Simulation summary

transition-state theory on rev-vdW-DF2//r²SCAN+rVV10 (no better than guessing on published processes) gives the initial uptake of MoCl5 after the inhibitor pyridine (100 Pa; a layer with a one-molecule gap in each cell wherever it stays) on uncovered Mo(110) compared with hydroxyl-covered monoclinic ZrO<sub>2</sub>(-111), bridging OH density 4.5 nm⁻² (precursor at 10 Pa) (remark: this method missed its lab check on sticking probabilities; first steps on ideal surfaces, not a film's selectivity; the limits are for a further step that takes 1 s or no time; this approach missed its lab check on selectivity; uptake on Mo(110) may be too high; uptake on ZrO2 may be too high) a lower limit of log10 r<sub>uptake</sub>(Mo(110)) − log10 r<sub>uptake</sub>(ZrO<sub>2</sub>) at 550 °C of -3.0 and an upper limit of log10 of the uptake rate on Mo(110) over that on ZrO<sub>2</sub> at 550 °C of 0.0.